First-principles data

Q: What does DFT (r2SCAN) give for cubic CoSi₂ in Fm3̄m (fluorite phase, compressive loading parallel to [111], uniaxial stress condition) (remark: past the first instability in r2SCAN)?
A: The length of the most stretched Si–Si bond at 19.3% compressive strain is 2.898 Å, the length of the most stretched Si–Si bond at 19.7% compressive strain is 2.911 Å, the length of the most stretched Si–Si bond at 20% compressive strain is 2.922 Å, the length of the most stretched Si–Si bond at 20.5% compressive strain is 2.938 Å, the length of the most stretched Si–Si bond at 21% compressive strain is 2.957 Å and the length of the most stretched Si–Si bond at 22% compressive strain is 3.057 Å.

Q: What does DFT (r2SCAN) give for an ordered alloy with C on 1 of 32 Si sites in Si in Fd3̄m (charge-neutral Si₃₁C cell with I4̄3m symmetry, sheared on the (111) plane in the [112̄] direction, remaining stresses relaxed to zero)?
A: The length of the most stretched Si–Si bond at 17.5% shear strain is 2.451 Å, the length of the most stretched Si–Si bond at 21% shear strain is 2.461 Å, the length of the most stretched Si–Si bond at 24.5% shear strain is 2.472 Å, the length of the most stretched Si–Si bond at 28% shear strain is 2.484 Å, the length of the most stretched Si–Si bond at 31.5% shear strain is 2.493 Å and the length of the most stretched Si–Si bond at 35% shear strain is 2.501 Å.